Task: estimate the rev-vdW-DF2 result for cleavage of SiH3Cl* into SiH3* and Cl* on NiSi(111) with Ni/Si termination and 6.9 preadsorbed Cl per nm² (supercell area of 1.16 nm²) (remark: this method missed its lab check on clean surfaces' barriers; the layer rearranges into a higher form than its reference, and a lower one may exist; the surface itself rearranges; DFT didn't follow the whole path).
Answer: reverse barrier height, Eb,rev, from products at infinite separation on the surface 1.60 eV

Q: What does DD-PBE0 on HSE06 geometries give for a copper–gallium defect pair (Cu_i–Ga_Si) in alpha-quartz SiO2 (No. 154) (charge -1, spin 1/2, about C1 symmetry, nucleus: O with 2 Si at 1.61 to 1.69 Å, 2.77 Å from the atom with the most spin) (remark: this charge is never the stable one)?
A: The isotropic ¹⁷O HFCC is -106 MHz, the electron–nuclear dipolar coupling constant T for ¹⁷O (A∥ = A_iso + 2T) is -19.1 MHz, the ¹⁷O quadrupolar coupling constant CQ is -4.92 MHz and the spin-up minus spin-down electron count in the atom's Voronoi cell is 0.124 electrons.

Task: estimate the rev-vdW-DF2 result for atomic H adsorbed on Ru/Si-terminated CsCl-type RuSi(110) precovered with 12.3 Si per nm² (supercell area of 0.97 nm²).
Answer: closest H(ads)–Si(surf) contact 1.52 Å

Q: What does r2SCAN+rVV10 give for polar o-ZrO2 co-doped on the cation sublattice with Mg (6.25%) and W (6.25%) (unstressed, a single quasi-random Zr28Mg2W2O64 supercell, uniform P reversal in which polar and spacer layers trade places)?
A: The mean anion displacement between the two polarization states, relative to the cations is 0.552 Å and the effective anion charge averaged over the switching path is -1.99 e.

Task: estimate the RPBE//rev-vdW-DF2 result for SiH2Cl2(ad) → SiHCl2(ad) + H(ad) on Ni-terminated δ-Ni2Si(100) (axis lengths b < a < c) with Ni precoverage 22.9 nm⁻² (supercell area of 1.05 nm²) (remark: not checked against measurements; an adsorbed state may be short-lived; it may split as it lands).
Answer: reaction energy with each species adsorbed separately -1.77 eV

Q: What does ωB97M-V/SMD//B3LYP-D4 give for aqueous Ga-N scission with HF2⁻ as the etching species (Ga(NH2)2(NH3)-NHGa(NH2)2(NH3) cluster for GaN) (3 additional explicit H₂O, etchant at 1 mol L⁻¹, path starting with binding of the new group at the metal center) (remark: this method missed its lab check; the metal has fewer neighbors than in many solids, so may react far more easily than its film; the metal may hold too few waters; ωB97M-V's barriers on metals are below measured ones; forms with a further bridge, which can be much lower, were left out)?
A: The Gibbs energy of activation at 25 °C taken as the largest increase from the reactants or any preceding minimum is 52.5 kJ mol⁻¹ and the log₁₀(k_TST/s⁻¹) per bond (25 °C, [etchant] = 1 M) is 3.6.

Task: estimate the harmonic transition-state theory on optB88-vdW//rev-vdW-DF2 result for the reaction HCl* → Cl* + H* on Si-terminated NiSi2(111) precovered with 15.6 Ni per nm² (1.15 nm² cell) (remark: the same calculation in rev-vdW-DF2 missed its lab check on clean surfaces' barriers).
Answer: log10 k_fwd (s⁻¹) at 200 °C 12.0, log10 k_fwd (s⁻¹) at 300 °C 12.0, log10 k_fwd (s⁻¹) at 400 °C 12.0, log10 kb (s⁻¹ per site, unit coverages) at 300 °C 8.6 and base-10 logarithm of the reactive sticking coefficient at 300 °C 0.0

Task: estimate the binary-encounter-Bethe (BEB) theory on G0W0 levels//ωB97X-D3(BJ) result for gaseous CuCl(CO) (name: carbonylchlorocopper) (remark: not checked against measurements).
Answer: electron-impact TICS at 100 eV 9.46 Å², electron-impact TICS at 200 eV 8.43 Å², electron-impact TICS at 500 eV 5.60 Å² and electron-impact TICS at 1000 eV 3.61 Å²

Q: What does r2SCAN+rVV10//rev-vdW-DF2 give for the reaction Ru(CH3)Cp(CO)2* → Ru(CH2)Cp(CO)2* + H* on Ru(0001) precovered with 1.9 (Cp) per nm² (1.59 nm² cell) (remark: the same calculation in rev-vdW-DF2 missed its lab check on clean surfaces' barriers; the clean surface's value is doubtful)?
A: The TS energy shift, covered minus clean surface, gas-referenced is 0.26 eV.

Task: estimate the DD-RSH-CAM result for calcium replacing cadmium (Ca_Cd) in zincblende CdS.
Answer: distance between Ca and its nearest neighbor S in the +2 charge state 2.60 Å and displacement of Ca from the lattice site in charge state +2 0.71 Å

Task: estimate the DFT (r2SCAN) result for an O atom (bonded to 2 In and 2 Zn; 3.12 Å from the defect) at an O vacancy holding one H (charge -1; as H on metal; the missing O was bonded to 4 Zn; nearest metals Zn at 1.8 Å, Zn at 1.9 Å, Zn at 2.1 Å, Zn at 2.1 Å and Ga at 3.5 Å) in amorphous In-Ga-Zn oxide (In:Ga:Zn = 5:1:6) (remark: not checked against measurements; a learned potential made the glass; it may ionize in a larger cell; metals trap two of the electrons, and in HSE06 such forms are almost never as stable as charge +1; without the cell's charged background, about 0.2 eV higher per unit of positive charge; with the core hole its sign may differ).
Answer: O 1s binding energy shift without final-state effects, relative to the O average in the defect-free film -0.06 eV and ΔEB(O 1s, initial state) with respect to the same site in the defect-free cell -0.20 eV

Task: estimate the PBEsol ΔSCF on HSE06 geometries result for an O atom (bonded to 3 Al at 1.77 to 1.85 Å; 2.7 Å from the defect's centre; 2.4 Å into the amorphous Al2O3 from the interface) at an O vacancy (charge -1; spin moment 1 μB; at the interface) in a stack of orthorhombic-phase (100) Hf0.5Zr0.5O2 on top of a-Al2O3 (remark: atoms' shifts narrowly missed their lab check; one small model of the interface; the alloy is an ordered stand-in; includes this model's interface dipole).
Answer: ΔEIS(O 1s) relative to the mean line in defect-free o-Hf0.5Zr0.5O2 -0.60 eV and O 1s core-level shift due to final-state effects, taking as reference the mean line inside the defect-free orthorhombic Hf0.5Zr0.5O2 film 0.79 eV

Task: estimate the ωB97M-V/SMD//B3LYP-D4 result for the aqueous cleavage of the B-O bond of B(OH)F-OSi(OH)3 (a cluster model of borosilicate glass) by F⁻ with NH4⁺ (3 extra explicit H2O, [preassociated etchant] = 1 M, associative mechanism) (remark: this method missed its lab check; the change with temperature is unreliable; rough, as its top isn't a saddle).
Answer: Gibbs energy of activation at 80 °C taken as the largest increase from the reactants or any preceding minimum 79.4 kJ mol⁻¹ and log10 of the Eyring rate constant per bond (s⁻¹) at 80 °C and 1 M preassociated etchant 1.1

Q: What does DFT (r2SCAN) give for a vacancy–carbon defect pair (V_B–C_B) in hexagonal BN (at the experimental lattice parameters, charge state -2)?
A: The atoms-in-molecules (AIM) charge of one nitrogen atom 1.5 Å from the defect's center is -1.67 e, the atoms-in-molecules (AIM) charge of one nitrogen atom 1.7 Å from the defect's center is -2.17 e, the atoms-in-molecules (AIM) charge of one nitrogen atom 1.9 Å from the defect's center is -2.11 e, the atoms-in-molecules (AIM) charge of one boron atom 2.1 Å from the defect's center is 2.21 e, the atoms-in-molecules (AIM) charge of one boron atom 2.2 Å from the defect's center is 2.22 e and the atoms-in-molecules (AIM) charge of one nitrogen atom 2.5 Å from the defect's center is -2.20 e.

Q: What does r2SCAN+rVV10 give for the reaction SiH2Cl2 → SiH2Cl* + Cl* (dissociative adsorption) on bare Si(100), with buckled dimers (p(2×2)) (1.18 nm² cell)?
A: The surface-normal dipole of the simulation cell at the TS minus that of the surface before reaction (positive outwards) is -0.02 e Å, the Hirshfeld partial charge of the reacting Cl at the TS is 0.05 e and the change in the cell's outward dipole with the products adsorbed, from the surface before the step is -0.05 e Å.

Q: What does DFT (r2SCAN) give for carbon replacing selenium (C_Se) in MgZn7Se8 (No. 216) (ordered alloy, 16e site, 3 Zn + 1 Mg neighbours at a mean 2.47 Å) (remark: the spin is unsure)?
A: The μ_C in the PAW sphere at defect charge state q = -1 is 0.35 μB.